DFT results

formula & system & method & remark & stable charge across the gap of monolayer WSe2 [e] \\
\hline
O dangling bond (backed by one Hf) with F in place of the O near the interface of amorphous HfO2 on monolayer WSe2 & a-HfO₂ side of interface 1, d = 1.3 Å & r²SCAN+rVV10 & one site in one model; shallow levels aren't counted & 0.00 \\